Computed values

formula & symmetry & system & functional & maximum first-shell bond length around rubidium [angstrom] & average lateral strain [%] \\
\hline
Rb$_2$NiTe$_2$ & Immm, #71 & under uniaxial strain of +1% in the [010] direction & GGA-PBE & 4.711 & -0.212 \\